| Formula | Case | Functional | Remark | Result |
|---|---|---|---|---|
| interstitial hydrogen near the interface between amorphous SiO2 and amorphous InGaZnO4 in model 2 | 5.0 Å deep in the amorphous SiO2 measured from interface #2, number of bonds: 1 to O for charge +1 e, 1 to Si for charge -1 e | HISS | one site in one model; one charge is only metastable; the same calculation in HSE06 missed its lab check | (+1/0) charge transition level above the VBM of amorphous InGaZnO4 5.73 eV; (+1/-1) charge transition level above the VBM of amorphous InGaZnO4 4.08 eV |
| Ga vacancy plus added H near the amorphous Al2O3/amorphous InGaZnO4 interface | d_int = 2.2 Å (in a-InGaZnO4, from interface #1) | r²SCAN | one site in one model; a metastable level in HSE06; the glass itself may hold the carrier; the passivant doesn't stay bonded at the defect; includes a wider rearrangement of the stack; an unsure charge correction; its depth differs with its charge; the same calculation in HSE06 missed its lab check | (0/-1) charge transition level above the VBM of amorphous InGaZnO4 1.07 eV; (-1/-2) charge transition level above the VBM of amorphous InGaZnO4 0.61 eV |